Relaxed structures from a DFT study of interstitial H in amorphous In-Ga-Mg oxide (In:Ga:Mg = 1:1:1)

They can include metastable forms and reference structures, such as a clean host or a free molecule. Learned potentials proposed many of the starting structures, and made any amorphous part.

A periodic cell (Ga22HIn22Mg22O88, charge -1), relaxed in r2SCAN:
155
Lattice="12.4288 0 0 0 12.4288 0 0 0 12.4288" pbc="T T T"
O 6.8 8.78 0.077
O 5.304 6.093 0.232
O 8.35 1.575 0.291
In 1.998 0.06 0.394
Ga 1.287 4.475 0.415
In 6.75 4.52 0.475
O 8.384 5.78 0.481
O 2.141 6.314 0.625
O 8.397 11.312 0.559
Ga 9.591 0.328 0.734
O 0.161 2.764 0.745
O 5.715 2.774 0.653
Mg 6.612 0.934 0.799
Ga 11.373 6.878 0.803
In 2.004 8.624 0.794
Ga 8.405 9.468 0.769
Ga 10.975 3.774 0.945
O 3.289 1.569 1.024
O 12.372 8.425 1.017
O 12.11 5.238 1.262
In 5.223 7.906 1.418
O 4.854 9.976 1.533
O 2.151 4.153 2.11
O 11.013 10.829 2.099
O 1.04 0.331 2.245
O 10.315 0.993 2.34
O 3.195 7.917 2.392
O 8.664 8.697 2.399
O 5.848 0.25 2.499
O 10.032 3.986 2.479
Ga 2.49 5.996 2.514
In 8.307 6.492 2.541
O 7.013 4.734 2.569
O 10.602 6.897 2.562
In 1.048 2.401 2.681
In 11.212 8.928 2.841
In 4.061 1.265 2.964
Ga 5.12 11.009 2.974
O 6.282 7.377 3.107
Ga 9.528 2.423 3.212
O 7.79 1.843 3.252
O 3.437 11.67 3.313
O 1.095 6.679 3.484
Ga 10.681 12.021 3.494
Ga 6.769 3.314 3.593
In 11.886 5.451 3.728
O 3.922 5.641 3.696
O 0.617 9.513 3.873
In 1.405 11.502 3.906
Mg 8.209 9.649 3.992
O 5.097 2.76 4.106
O 12.398 3.476 4.086
Mg 7.4 0.081 4.212
O 2.523 2.034 4.216
Mg 2.228 8.214 4.178
O 6.48 10.675 4.156
Ga 5.035 6.961 4.414
O 9.148 11.442 4.377
O 8.675 6.116 4.581
O 11.97 0.114 4.708
In 3.386 3.956 4.827
O 10.175 8.985 4.806
O 9.977 2.272 4.985
O 4.269 8.549 4.989
O 7.277 3.543 5.434
Ga 9.731 7.292 5.43
H 7.536 8.558 5.419
Mg 11.812 2.329 5.55
O 11.496 6.648 5.575
Mg 12.308 8.636 5.615
Mg 5.945 9.583 5.675
Mg 7.407 5.403 5.844
O 2.085 5.091 5.934
O 1.937 11.629 5.928
O 4.621 0.356 6.021
O 5.603 6.078 5.956
O 7.508 0.95 6.078
Mg 2.709 1.081 6.064
O 1.677 8.232 6.115
In 5.674 2.142 6.229
Ga 8.639 2.454 6.156
In 9.713 10.535 6.413
O 3.721 2.881 6.681
Mg 3.299 9.085 6.71
In 0.035 11.973 6.777
O 0.897 1.707 6.872
O 11.705 9.944 6.936
O 11.529 3.845 6.966
Mg 2.001 6.629 7.106
In 1.203 3.809 7.227
O 9.492 7.31 7.243
O 7.807 10.656 7.163
O 4.899 10.071 7.257
O 10.279 12.261 7.493
Mg 11.183 6.118 7.596
Ga 4.676 11.849 7.571
O 7.759 5.138 7.749
Ga 5.228 6.427 7.763
O 3.676 7.422 7.847
O 9.021 2.539 7.938
In 8.079 0.257 8.043
O 6.163 2.426 8.242
Ga 8.143 6.828 8.329
O 6.516 7.698 8.349
Ga 10.657 3.254 8.505
O 0.925 5.639 8.481
Mg 6.569 9.894 8.566
Mg 4.216 3.022 8.707
O 3.446 0.106 8.784
O 5.175 4.895 8.807
Mg 12.391 9.444 8.768
O 0.41 12.017 8.81
Ga 6.857 3.993 8.896
O 6.078 12.02 8.865
O 2.22 3.212 9.017
O 11.535 7.686 9.049
Mg 1.053 1.503 9.069
O 10.5 4.974 9.22
O 1.946 9.488 9.185
O 11.548 1.983 9.51
Mg 10.864 12.301 9.532
In 3.511 8.287 9.81
Ga 2.005 4.786 9.943
O 8.867 0.443 9.975
O 8.094 9.745 10.041
In 2.003 11.404 10.009
Mg 12.027 6.054 10.078
O 8.459 6.993 10.134
O 5.319 9.31 10.092
O 11.271 10.308 10.213
Ga 4.887 0.299 10.255
O 3.058 6.283 10.284
In 9.992 8.58 10.301
O 4.536 2.077 10.499
O 7.657 3.892 10.591
Mg 6.94 8.208 10.613
O 1.27 0.86 11.031
Mg 8.746 2.205 10.965
In 9.322 5.248 11.043
Mg 7.923 11.489 10.993
O 0.609 4.719 11.11
O 3.594 11.677 11.369
Mg 11.976 1.882 11.474
O 10.857 6.645 11.531
O 6.141 12.158 11.62
O 10.273 3.371 11.741
O 3.08 4.132 11.831
In 5.099 10.287 11.947
O 10.998 0.141 11.978
Ga 3.632 5.974 11.985
O 3.683 8.393 12.001
Ga 4.109 2.645 12.181
O 9.989 9.058 12.37
O 1.291 10.526 12.382
In 11.582 10.504 12.357

A periodic cell (Ga22HIn22Mg22O88, charge -1), relaxed in HSE06:
155
Lattice="12.4288 0 0 0 12.4288 0 0 0 12.4288" pbc="T T T"
O 1.273 10.531 0.035
O 6.79 8.777 0.057
O 8.325 1.548 0.269
O 5.276 6.097 0.26
In 1.997 0.06 0.394
Ga 1.274 4.481 0.415
In 6.717 4.545 0.526
O 8.353 5.774 0.5
O 8.393 11.289 0.546
O 5.711 2.795 0.605
O 2.141 6.312 0.63
Ga 9.561 0.314 0.732
O 0.155 2.766 0.741
Mg 6.577 0.945 0.755
Ga 11.37 6.868 0.816
In 2.005 8.626 0.796
Ga 8.4 9.449 0.756
Ga 10.968 3.767 0.944
O 3.309 1.553 1.004
O 12.384 8.398 1.025
O 12.098 5.229 1.276
In 5.218 7.922 1.41
O 4.867 9.987 1.513
O 2.137 4.155 2.098
O 11.016 10.788 2.116
O 1.069 0.363 2.255
O 10.279 0.953 2.346
O 3.196 7.916 2.381
O 8.615 8.674 2.384
O 5.829 0.281 2.458
O 10.02 3.944 2.468
Ga 2.492 5.994 2.511
O 7.012 4.72 2.602
In 8.286 6.503 2.552
O 10.616 6.908 2.579
In 1.041 2.421 2.684
In 11.288 8.909 2.859
Ga 5.129 11.043 2.934
In 4.051 1.278 2.957
O 6.257 7.352 3.086
Ga 9.532 2.397 3.224
O 7.794 1.832 3.29
O 3.449 11.686 3.314
O 1.108 6.681 3.488
Ga 10.679 11.99 3.491
Ga 6.774 3.299 3.621
In 11.904 5.467 3.732
O 3.904 5.625 3.709
O 0.658 9.52 3.884
In 1.418 11.519 3.904
Mg 8.221 9.656 3.969
O 5.099 2.751 4.12
O 12.386 3.494 4.08
O 6.48 10.694 4.124
Mg 7.418 0.077 4.24
O 2.528 2.063 4.207
Mg 2.246 8.21 4.175
Ga 5.037 6.934 4.403
O 9.151 11.428 4.391
O 8.671 6.14 4.582
O 11.966 0.069 4.699
In 3.393 3.951 4.849
O 10.202 8.983 4.797
O 9.983 2.269 4.997
O 4.277 8.524 4.97
Ga 9.754 7.294 5.422
H 7.54 8.587 5.397
O 7.283 3.538 5.454
Mg 11.808 2.375 5.565
O 11.513 6.651 5.577
Mg 12.341 8.645 5.631
Mg 5.937 9.573 5.614
Mg 7.418 5.403 5.844
O 1.928 11.675 5.913
O 4.621 0.368 6.026
O 2.099 5.081 5.962
O 5.618 6.086 5.954
O 7.512 0.945 6.101
Mg 2.71 1.103 6.06
O 1.706 8.229 6.119
In 5.677 2.137 6.244
Ga 8.642 2.445 6.166
In 9.739 10.534 6.4
O 3.731 2.881 6.684
Mg 3.354 9.032 6.69
In 0.04 11.984 6.769
O 0.889 1.736 6.864
O 11.722 9.948 6.942
O 11.531 3.864 6.988
Mg 2.009 6.627 7.114
In 1.192 3.824 7.244
O 9.499 7.297 7.231
O 4.925 10.065 7.213
O 7.86 10.652 7.184
O 10.299 12.255 7.483
Mg 11.182 6.128 7.609
Ga 4.692 11.835 7.55
O 7.756 5.147 7.747
Ga 5.247 6.431 7.763
O 9.034 2.536 7.938
O 3.687 7.417 7.86
In 8.101 0.226 8.041
O 6.152 2.445 8.24
Ga 8.159 6.826 8.33
O 6.534 7.697 8.343
Ga 10.649 3.267 8.52
O 0.918 5.659 8.488
Mg 6.581 9.884 8.542
Mg 4.216 3.042 8.705
O 3.465 0.061 8.777
O 5.183 4.906 8.805
Mg 12.383 9.445 8.786
O 0.419 12.039 8.796
O 6.087 12.015 8.841
Ga 6.86 4 8.892
O 2.21 3.233 9.019
Mg 1.028 1.524 9.08
O 11.512 7.699 9.074
O 10.488 4.982 9.231
O 1.921 9.485 9.247
O 11.541 1.995 9.525
Mg 10.869 12.298 9.515
In 3.496 8.287 9.819
Ga 1.99 4.809 9.944
O 8.871 0.435 9.966
O 8.097 9.747 10.037
In 2.009 11.422 9.983
Mg 11.994 6.061 10.095
O 8.462 7.002 10.134
O 5.306 9.303 10.075
Ga 4.879 0.285 10.231
O 11.271 10.32 10.221
O 3.068 6.285 10.288
In 9.982 8.597 10.307
O 4.509 2.056 10.481
O 7.674 3.892 10.567
Mg 6.94 8.221 10.595
O 1.256 0.841 11.035
Mg 8.74 2.204 10.96
Mg 7.919 11.488 10.988
O 0.609 4.753 11.117
In 9.297 5.249 11.057
O 3.578 11.664 11.359
Mg 11.96 1.855 11.489
O 10.83 6.626 11.557
O 6.126 12.143 11.595
O 10.253 3.373 11.748
O 3.07 4.13 11.829
In 5.087 10.281 11.925
O 10.988 0.131 12.006
Ga 3.62 5.963 11.99
O 3.668 8.407 11.998
Ga 4.098 2.642 12.157
O 9.995 9.066 12.363
In 11.577 10.509 12.364

A periodic cell (Ga22HIn22Mg22O88, charge +1), relaxed in r2SCAN:
155
Lattice="12.4288 0 0 0 12.4288 0 0 0 12.4288" pbc="T T T"
O 6.852 8.762 0.047
In 1.971 0.094 0.341
O 8.385 1.537 0.422
Ga 1.445 4.407 0.448
O 5.237 6.189 0.417
O 8.528 11.188 0.384
O 8.377 5.782 0.468
In 6.673 4.638 0.558
Ga 9.628 0.249 0.724
O 0.267 2.685 0.705
O 5.74 2.837 0.676
O 2.093 6.335 0.675
Ga 8.509 9.363 0.701
Mg 6.598 0.981 0.767
In 2.086 8.759 0.843
O 3.284 1.592 0.967
Ga 11.078 3.715 0.975
O 0.017 8.471 1.103
Ga 11.924 6.731 1.209
O 12.315 5.012 1.416
O 4.808 9.945 1.439
In 5.445 7.947 1.606
O 10.986 10.838 2.038
O 1.028 0.319 2.206
O 10.339 0.981 2.333
O 9.855 3.968 2.316
O 2.314 4.154 2.273
O 8.842 8.644 2.347
O 5.83 0.262 2.423
O 3.288 7.957 2.389
In 8.835 6.044 2.546
Ga 2.631 6.068 2.509
In 1.065 2.379 2.666
O 7.012 4.858 2.651
O 10.844 6.798 2.758
Ga 5.098 11.026 2.845
In 4.052 1.269 2.904
In 11.052 8.943 2.853
Ga 9.481 2.395 3.135
O 3.421 11.665 3.221
O 7.739 1.86 3.269
O 1.179 6.769 3.406
O 6.351 7.791 3.472
Ga 10.658 11.997 3.487
Ga 6.734 3.35 3.563
O 3.991 5.74 3.788
In 1.401 11.496 3.841
O 0.534 9.556 3.884
O 5.057 2.788 4.042
Mg 7.997 9.383 3.974
O 6.427 10.661 4.04
O 12.348 3.388 4.056
Mg 7.391 0.043 4.166
O 2.513 1.973 4.196
Mg 2.214 8.319 4.194
In 12.425 5.403 4.31
O 9.119 11.39 4.329
Ga 5.001 7.107 4.555
O 11.945 0.105 4.729
In 3.314 3.955 4.679
O 8.702 6.146 4.654
O 10.093 8.901 4.85
O 9.964 2.284 4.912
O 4.101 8.653 5.053
O 7.227 3.557 5.416
Mg 11.789 2.265 5.543
Ga 9.838 7.208 5.536
Mg 12.24 8.738 5.62
Mg 5.704 9.768 5.596
O 1.809 5.068 5.721
O 11.617 6.688 5.789
Mg 7.389 5.408 5.853
O 2 11.559 5.871
O 4.607 0.39 6.019
Mg 2.704 1.068 6.017
O 5.661 6.218 6.035
O 7.464 0.934 6.06
Ga 8.611 2.437 6.053
O 1.581 8.259 6.13
In 5.638 2.186 6.167
O 7.549 9.688 6.418
In 9.476 10.518 6.354
O 3.682 2.986 6.622
In 0.118 11.891 6.696
O 0.912 1.671 6.847
Mg 3.116 9.216 6.803
O 11.575 10.015 6.943
O 11.565 3.829 6.956
Mg 1.963 6.629 7.033
In 1.234 3.777 7.236
O 9.543 7.31 7.35
O 4.797 10.119 7.285
Ga 4.689 11.901 7.582
O 9.752 12.078 7.665
O 9.052 2.597 7.837
O 7.79 5.101 7.754
Mg 11.289 6.204 7.768
Ga 5.199 6.407 7.827
O 3.641 7.4 7.801
In 7.929 0.693 8.214
O 6.237 2.371 8.215
Ga 8.171 6.757 8.385
Mg 6.538 9.749 8.356
Ga 10.663 3.306 8.5
O 0.946 5.647 8.463
O 6.513 7.577 8.528
Mg 4.207 2.987 8.707
Mg 12.413 9.526 8.738
O 0.369 12.017 8.724
O 3.486 0.203 8.785
O 5.173 4.815 8.777
O 6.148 12.001 8.807
Ga 6.87 3.98 8.907
Mg 1.007 1.501 9.016
O 2.22 3.217 9.028
O 2.005 9.579 8.983
O 11.595 7.744 9.201
O 10.574 5.01 9.313
O 11.518 1.98 9.465
Mg 10.756 12.334 9.49
In 3.484 8.309 9.736
O 8.038 9.796 9.81
Ga 2.03 4.811 9.948
In 2.015 11.45 9.943
In 9.902 8.815 9.984
O 5.31 9.311 10.04
O 8.82 0.593 10.1
Mg 12.063 6.119 10.25
O 3.122 6.277 10.248
O 8.59 7.038 10.174
O 11.257 10.411 10.151
Ga 4.887 0.308 10.271
O 4.597 2.104 10.508
Mg 6.944 8.208 10.549
O 7.696 3.907 10.583
O 1.274 0.849 10.947
Mg 7.892 11.5 10.908
Mg 8.754 2.266 11.142
In 9.349 5.244 11.097
O 0.674 4.76 11.165
O 3.596 11.662 11.326
Mg 11.978 1.858 11.432
O 6.144 12.156 11.604
O 10.336 3.383 11.768
O 3.145 4.216 11.898
O 11.003 6.587 11.942
O 3.594 8.332 11.898
In 5.109 10.254 11.88
O 11.042 0.133 11.971
Ga 3.606 6.217 12.008
H 10.539 7.5 12.015
O 10.026 8.915 12.135
Ga 4.145 2.702 12.176
O 1.29 10.544 12.319
In 11.578 10.479 12.308

A periodic cell (Ga22HIn22Mg22O88, charge +1), relaxed in HSE06:
155
Lattice="12.4288 0 0 0 12.4288 0 0 0 12.4288" pbc="T T T"
O 6.85 8.777 0.045
O 8.521 11.223 0.35
In 1.968 0.097 0.351
O 8.361 1.567 0.419
Ga 1.417 4.427 0.433
O 5.221 6.205 0.43
O 8.37 5.729 0.487
O 5.722 2.86 0.608
In 6.636 4.655 0.588
Ga 9.599 0.278 0.706
Mg 6.57 0.996 0.706
O 0.241 2.683 0.705
O 2.085 6.339 0.665
Ga 8.492 9.413 0.717
In 2.055 8.741 0.843
O 3.28 1.603 0.944
Ga 11.067 3.704 0.955
O 0.005 8.448 1.107
Ga 11.853 6.732 1.187
O 12.273 5.025 1.375
O 4.818 9.954 1.441
In 5.431 7.965 1.609
O 11.048 10.847 2.05
O 1.066 0.359 2.226
O 2.28 4.157 2.19
O 10.317 0.954 2.332
O 9.866 3.919 2.324
O 5.799 0.304 2.351
O 3.254 7.944 2.383
O 8.838 8.839 2.391
Ga 2.595 6.05 2.501
In 8.86 5.901 2.565
In 1.078 2.414 2.658
O 7.015 4.801 2.667
O 10.75 6.841 2.685
In 11.026 8.951 2.837
Ga 5.112 11.075 2.814
In 4.041 1.297 2.88
Ga 9.494 2.359 3.159
O 3.438 11.7 3.22
O 7.757 1.826 3.312
O 1.161 6.727 3.441
O 6.311 7.748 3.45
Ga 10.687 11.99 3.487
Ga 6.747 3.304 3.594
O 3.946 5.702 3.789
In 1.422 11.488 3.82
O 0.569 9.559 3.873
Mg 8.068 9.52 4.036
O 6.425 10.712 4.027
O 5.073 2.764 4.065
O 12.368 3.387 4.072
Mg 7.432 0.043 4.223
O 2.538 2.037 4.189
Mg 2.206 8.299 4.183
In 0.074 5.366 4.435
O 9.159 11.396 4.365
Ga 4.988 7.061 4.53
O 11.96 0.096 4.742
O 8.722 6.12 4.655
In 3.369 3.952 4.761
O 9.984 2.27 4.928
O 10.181 8.894 4.861
O 4.11 8.613 5.033
O 7.246 3.547 5.433
Mg 11.815 2.24 5.543
Ga 9.848 7.207 5.514
Mg 5.733 9.721 5.539
Mg 12.256 8.751 5.608
O 1.839 5.047 5.79
Mg 7.39 5.406 5.845
O 11.619 6.669 5.812
O 2.028 11.592 5.831
O 4.614 0.399 6.04
Mg 2.725 1.087 5.994
O 5.643 6.182 6.022
O 7.483 0.936 6.084
Ga 8.632 2.435 6.069
O 1.593 8.248 6.134
In 5.665 2.166 6.191
O 7.61 9.651 6.294
In 9.52 10.509 6.376
O 3.736 2.985 6.644
In 0.187 11.883 6.691
Mg 3.187 9.136 6.758
O 0.945 1.674 6.854
O 11.609 10.035 6.943
O 11.572 3.791 6.955
Mg 1.953 6.633 7.077
O 4.837 10.093 7.234
In 1.205 3.778 7.288
O 9.534 7.324 7.325
Ga 4.695 11.868 7.566
O 7.787 5.125 7.744
O 9.706 12.037 7.71
O 9.061 2.593 7.846
Mg 11.258 6.26 7.79
Ga 5.211 6.408 7.817
O 3.647 7.396 7.814
In 7.924 0.692 8.23
O 6.255 2.377 8.223
Ga 8.175 6.777 8.375
Mg 6.527 9.742 8.354
Ga 10.663 3.311 8.506
O 0.934 5.652 8.487
O 6.518 7.595 8.496
Mg 4.224 3.014 8.705
O 0.375 12.014 8.718
O 3.495 0.112 8.797
O 5.192 4.827 8.775
Mg 12.399 9.535 8.755
O 6.157 11.98 8.778
Ga 6.887 3.99 8.892
Mg 1.004 1.491 9.026
O 2.228 3.225 9.035
O 1.968 9.56 9.063
O 11.564 7.762 9.211
O 10.561 5.019 9.301
O 11.525 1.985 9.465
Mg 10.744 12.332 9.489
In 3.47 8.309 9.748
O 8.036 9.796 9.792
Ga 2.044 4.807 9.983
In 9.893 8.831 10.018
O 5.295 9.3 10.045
In 2 11.438 9.963
O 8.806 0.606 10.109
Mg 12.05 6.116 10.237
O 8.578 7.048 10.167
O 11.248 10.42 10.167
Ga 4.856 0.284 10.255
O 3.125 6.288 10.25
O 4.562 2.078 10.481
Mg 6.946 8.228 10.549
O 7.712 3.914 10.551
Mg 7.877 11.502 10.886
O 1.264 0.828 10.954
Mg 8.741 2.282 11.138
In 9.326 5.248 11.088
O 0.658 4.769 11.157
O 3.575 11.649 11.347
Mg 11.972 1.845 11.432
O 6.123 12.14 11.569
O 10.318 3.394 11.756
O 3.125 4.226 11.848
O 10.962 6.601 11.911
O 3.572 8.342 11.907
In 5.091 10.249 11.881
O 11.026 0.143 11.978
Ga 3.597 6.236 12.012
H 10.506 7.505 11.995
Ga 4.117 2.71 12.137
O 10.012 8.942 12.153
In 11.567 10.503 12.321
O 1.269 10.552 12.374

A periodic cell (Ga22HIn22Mg22O88, charge +1), relaxed in r2SCAN:
155
Lattice="12.4288 0 0 0 12.4288 0 0 0 12.4288" pbc="T T T"
O 6.79 8.814 0.101
O 5.29 6.127 0.303
In 2.009 0.052 0.406
Ga 1.308 4.473 0.416
O 8.394 1.657 0.48
In 6.74 4.569 0.531
O 8.398 5.801 0.518
O 5.73 2.797 0.646
O 2.114 6.316 0.635
O 8.349 11.353 0.565
Ga 9.595 0.322 0.765
Mg 6.638 0.935 0.751
O 0.177 2.757 0.75
Ga 11.387 6.868 0.821
In 1.989 8.621 0.817
Ga 8.391 9.51 0.805
O 3.293 1.591 0.988
Ga 11.001 3.773 0.977
O 12.349 8.438 1.031
O 12.13 5.238 1.283
In 5.231 7.918 1.491
O 4.77 9.97 1.522
O 2.178 4.151 2.109
O 11.008 10.824 2.108
O 1.035 0.318 2.248
O 10.387 0.985 2.358
O 3.179 7.904 2.412
O 8.679 8.747 2.441
O 5.908 0.295 2.468
O 10.104 3.997 2.55
Ga 2.483 5.996 2.524
O 7.015 4.811 2.625
In 8.328 6.548 2.57
O 10.598 6.887 2.581
In 1.084 2.393 2.674
In 4.126 1.342 2.898
In 11.202 8.925 2.851
Ga 5.145 11.069 2.882
Ga 9.595 2.404 3.222
O 6.296 7.507 3.231
O 7.849 1.883 3.336
O 3.485 11.752 3.258
O 1.084 6.649 3.523
Ga 10.761 12.022 3.506
Ga 6.828 3.359 3.614
In 11.885 5.399 3.697
O 3.941 5.646 3.691
O 0.631 9.508 3.877
In 1.486 11.457 3.852
Mg 8.231 9.701 4.048
O 5.153 2.785 4.109
O 0.04 3.457 4.116
O 6.477 10.675 4.079
Mg 7.405 0.108 4.175
O 2.586 2.04 4.193
Mg 2.202 8.189 4.216
O 9.191 11.48 4.391
Ga 4.997 6.968 4.45
O 8.598 6.275 4.646
O 12.045 0.031 4.774
In 3.423 3.954 4.808
O 10.218 8.965 4.825
O 10.072 2.197 4.993
O 4.172 8.545 5.01
O 7.334 3.548 5.466
Ga 9.801 7.273 5.512
Mg 5.721 9.676 5.546
Mg 11.899 2.31 5.575
Mg 12.278 8.655 5.626
O 11.491 6.578 5.676
Mg 7.413 5.408 5.883
O 2.157 11.524 5.876
O 4.699 0.342 6.009
Mg 2.812 1.071 5.99
O 2.167 5.08 5.964
O 5.638 6.146 5.991
O 7.525 0.903 6.1
Ga 8.688 2.392 6.095
In 5.728 2.143 6.21
O 1.618 8.227 6.159
O 7.715 9.586 6.166
In 9.738 10.62 6.344
H 8.074 8.771 6.612
O 3.785 2.855 6.691
In 0.329 11.887 6.747
O 0.998 1.636 6.848
Mg 3.198 9.149 6.767
O 11.714 10.043 6.913
O 11.642 3.796 7.017
Mg 2.021 6.624 7.117
In 1.328 3.753 7.232
O 9.185 7.707 7.186
O 4.887 10.073 7.247
Mg 11.437 5.916 7.606
Ga 4.677 11.855 7.564
O 7.849 5.155 7.771
Ga 5.2 6.431 7.794
O 9.694 12.006 7.797
O 9.09 2.557 7.878
O 3.666 7.444 7.853
In 7.917 0.693 8.291
O 6.311 2.378 8.262
Ga 8.144 6.84 8.38
Ga 10.699 3.244 8.543
O 0.946 5.613 8.48
O 6.477 7.661 8.45
Mg 6.419 9.815 8.596
Mg 4.254 2.999 8.717
Mg 12.36 9.413 8.737
O 3.473 0.055 8.818
O 5.214 4.837 8.75
O 0.362 12.018 8.784
O 6.141 11.951 8.801
Ga 6.915 4.021 8.911
O 2.253 3.177 9.044
O 11.497 7.65 8.97
Mg 1.039 1.486 9.091
O 1.937 9.509 9.104
O 10.53 4.969 9.224
O 11.538 1.94 9.524
Mg 10.764 12.261 9.572
In 3.456 8.279 9.817
O 8.043 9.75 9.919
Ga 2.035 4.754 9.981
Mg 12.047 6.074 10.098
O 5.263 9.298 10.12
In 1.938 11.372 10.051
O 8.801 0.583 10.175
O 8.475 7.009 10.173
O 11.289 10.28 10.212
Ga 4.837 0.264 10.274
O 3.096 6.259 10.264
In 9.984 8.588 10.276
O 4.571 2.062 10.488
O 7.68 3.93 10.613
Mg 6.927 8.206 10.637
O 1.256 0.819 11.03
Mg 7.901 11.462 10.966
O 0.616 4.72 11.117
In 9.35 5.276 11.073
Mg 8.738 2.29 11.154
O 3.565 11.656 11.385
Mg 11.967 1.846 11.493
O 10.882 6.684 11.539
O 6.121 12.142 11.589
O 10.292 3.41 11.775
O 3.101 4.163 11.818
O 10.984 0.113 11.989
Ga 3.626 6.052 12.002
O 3.639 8.337 11.997
In 5.073 10.27 11.955
Ga 4.13 2.676 12.157
O 9.933 9.105 12.338
O 1.287 10.515 12.361
In 11.575 10.485 12.367

A periodic cell (Ga22HIn22Mg22O88, charge +1), relaxed in HSE06:
155
Lattice="12.4288 0 0 0 12.4288 0 0 0 12.4288" pbc="T T T"
O 1.269 10.526 0.005
O 6.782 8.808 0.086
O 5.264 6.13 0.326
In 2.008 0.057 0.405
Ga 1.297 4.481 0.415
O 8.367 1.635 0.464
O 8.366 5.798 0.531
O 5.73 2.821 0.601
In 6.71 4.593 0.578
O 2.117 6.315 0.642
O 8.351 11.328 0.553
Mg 6.604 0.952 0.727
O 0.174 2.761 0.744
Ga 9.566 0.312 0.763
Ga 11.381 6.862 0.827
In 1.988 8.625 0.819
Ga 8.388 9.489 0.795
O 3.323 1.571 0.973
Ga 11 3.77 0.972
O 12.361 8.414 1.034
O 12.121 5.235 1.291
In 5.223 7.931 1.482
O 4.796 9.979 1.512
O 2.164 4.154 2.098
O 11.019 10.79 2.125
O 1.067 0.353 2.258
O 10.357 0.953 2.36
O 3.179 7.906 2.404
O 8.639 8.727 2.431
O 5.899 0.319 2.45
O 10.106 3.967 2.54
Ga 2.482 5.994 2.524
In 8.316 6.556 2.577
O 10.609 6.897 2.592
In 1.08 2.417 2.678
O 7.021 4.799 2.652
In 4.115 1.345 2.9
In 11.279 8.909 2.865
Ga 5.157 11.09 2.863
Ga 9.604 2.388 3.228
O 6.278 7.475 3.201
O 3.498 11.759 3.257
O 7.858 1.88 3.358
O 1.09 6.652 3.527
Ga 10.761 12.001 3.502
Ga 6.833 3.346 3.637
In 11.894 5.414 3.693
O 3.921 5.637 3.71
In 1.498 11.478 3.847
O 0.676 9.519 3.882
Mg 8.255 9.717 4.022
O 5.156 2.776 4.119
O 0.03 3.475 4.109
O 6.489 10.69 4.059
Mg 7.418 0.11 4.186
O 2.593 2.071 4.188
Mg 2.22 8.189 4.205
Ga 5.011 6.945 4.439
O 9.198 11.475 4.402
O 8.609 6.288 4.642
In 3.437 3.952 4.835
O 10.264 8.966 4.812
O 12.04 12.424 4.769
O 10.078 2.197 5
O 4.21 8.531 4.996
O 7.339 3.547 5.48
Ga 9.821 7.283 5.499
Mg 5.76 9.671 5.521
Mg 11.895 2.353 5.584
Mg 12.313 8.671 5.639
O 11.502 6.58 5.685
Mg 7.429 5.412 5.878
O 2.15 11.583 5.852
O 4.695 0.354 6.021
Mg 2.812 1.097 5.986
O 2.181 5.066 5.993
O 5.653 6.147 5.988
O 7.525 0.905 6.104
Ga 8.689 2.386 6.095
O 7.751 9.567 6.111
In 5.733 2.137 6.22
O 1.655 8.228 6.155
In 9.753 10.614 6.333
H 8.092 8.758 6.571
O 3.805 2.857 6.697
Mg 3.283 9.071 6.731
In 0.34 11.898 6.737
O 0.988 1.664 6.841
O 11.727 10.053 6.917
O 11.638 3.81 7.035
Mg 2.02 6.621 7.121
In 1.31 3.766 7.249
O 9.19 7.7 7.169
O 4.917 10.067 7.219
Mg 11.429 5.93 7.619
Ga 4.68 11.842 7.552
O 7.851 5.167 7.765
Ga 5.217 6.428 7.792
O 9.662 11.969 7.801
O 9.101 2.541 7.872
O 3.673 7.43 7.867
In 7.915 0.685 8.29
O 6.323 2.378 8.257
Ga 8.153 6.849 8.375
O 6.485 7.663 8.443
O 0.937 5.632 8.487
Ga 10.687 3.253 8.554
Mg 6.407 9.813 8.612
Mg 4.254 3.015 8.715
O 5.228 4.836 8.742
O 3.477 0.01 8.815
Mg 12.344 9.424 8.759
O 6.139 11.948 8.79
O 0.361 12.032 8.766
Ga 6.927 4.02 8.897
O 2.242 3.196 9.045
O 11.475 7.666 8.996
Mg 1.012 1.5 9.098
O 10.519 4.975 9.23
O 1.895 9.494 9.194
O 11.527 1.949 9.536
Mg 10.745 12.25 9.557
In 3.435 8.274 9.83
O 8.034 9.752 9.924
Ga 2.021 4.775 9.979
In 1.937 11.387 10.035
Mg 12.014 6.081 10.111
O 5.244 9.284 10.118
O 8.791 0.581 10.17
O 8.476 7.018 10.168
O 11.272 10.295 10.22
Ga 4.823 0.25 10.265
O 3.108 6.256 10.269
In 9.971 8.602 10.286
O 4.546 2.045 10.471
O 7.701 3.928 10.582
Mg 6.926 8.212 10.629
O 1.243 0.801 11.031
Mg 7.892 11.464 10.968
O 0.616 4.755 11.122
In 9.323 5.278 11.083
Mg 8.727 2.29 11.154
O 3.549 11.644 11.381
Mg 11.952 1.82 11.504
O 10.852 6.664 11.559
O 6.103 12.13 11.578
O 10.271 3.416 11.783
O 3.09 4.16 11.817
In 5.06 10.264 11.944
O 10.97 0.106 12.012
Ga 3.615 6.039 12.008
O 3.624 8.349 12
Ga 4.122 2.675 12.138
O 9.941 9.106 12.335
In 11.569 10.493 12.373
